monoclinic Ga$_{2}$La$_{8}$Si in No. 12
functional: r2SCAN meta-GGA
atomic volume: 30.5 Å^3/atom

orthorhombic Nb$_{4}$GeC$_{2}$ in No. 63
functional: r2SCAN meta-GGA
atomic volume: 13.9 Å^3/atom

Ca2AuO2Cl in R-3m
functional: r2SCAN meta-GGA
atomic volume: 18.9 Å^3/atom

hexagonal Ag$_{2}$Pt$_{3}$Ba in No. 191
functional: r2SCAN meta-GGA
atomic volume: 20.2 Å^3/atom

monoclinic SnTiTe$_{6}$ in No. 12
functional: r2SCAN+rVV10
atomic volume: 31.1 Å^3/atom

triclinic C$_{24}$H$_{20}$BrNO$_{3}$ in No. 1
functional: r2SCAN+rVV10
atomic volume: 10.0 Å^3/atom

rhombohedral YLiCs$_{2}$Br$_{6}$ in No. 166
functional: r2SCAN+rVV10
atomic volume: 33.3 Å^3/atom

Sr2HfNbO6 in P4/mmm
functional: r2SCAN meta-GGA
atomic volume: 13.6 Å^3/atom